PtNiGeSi in #6, (100) in-plane biaxial strain of -2% / DFT (PBEsol) (remark: doubtful) / energy relative to the unstrained cell: 9.439 meV/atom
Co2Cu in P-3m1, +1% biaxial strain in the (0001) plane / MEAM (force field) / energy relative to the unstrained cell: 2.192 meV/atom / mean in-plane stress, positive in tension: 2.991 GPa
GeSi5 in Imm2, +3% uniaxial strain along [001], other dimensions held / DFT (PBEsol) / energy relative to the unstrained cell: 8.428 meV/atom / uniaxial stress, positive in tension: 4.359 GPa
MgZnCl4 in #115, uniaxially strained by +2% along [110] / r²SCAN+D3(BJ) / energy relative to the unstrained cell: 0.448 meV/atom / uniaxial stress, positive in tension: 0.323 GPa
AgAuF4 in I4/mcm, -2% biaxial strain in the (001) plane / r2SCAN meta-GGA / energy relative to the unstrained cell: 2.561 meV/atom / mean in-plane stress, positive in tension: -1.125 GPa
21R-SiC in R3m, +6.75% shear strain between [11-20] and [1-100] / PET-MAD-S 1.6+D3(BJ) (machine-learned potential) / energy relative to the unstrained cell: 25.34 meV/atom / shear stress: 12.02 GPa
CaPbTi2O6 in Pmm2, -2.25% uniaxial strain along [010], other dimensions held / CHGNet 0.3.0 (machine-learned potential) (remark: doubtful: it relaxed to a cell whose proportions differ from the given one's by over 8%) / energy relative to the unstrained cell: 2.995 meV/atom / uniaxial stress, positive in tension: -3.134 GPa
pyrite-type palladium diselenide, uniaxially strained by -3% along [111] / PET-MAD-S 1.6 (machine-learned potential) / energy relative to the unstrained cell: 3.772 meV/atom / uniaxial stress, positive in tension: -1.946 GPa